Simulation summary

r²SCAN on HSE06 geometries gives the lutetium-indium pair (Lu<sub>Hf</sub>–In<sub>Hf</sub>) in monoclinic HfO<sub>2</sub> (charge -1, spin 1/2, about C1 symmetry, nucleus: O with 2 Hf at 2.01 to 2.13 Å and 1 In at 2.11 Å, 2.85 Å from the atom with the most spin) (remark: this charge is never the stable one; in a test radical the isotropic part was over 25% off the all-electron value) an isotropic ¹⁷O hyperfine coupling a of -8.68 MHz and an axial ¹⁷O hyperfine coupling b (A∥ = a + 2b) of -7.93 MHz.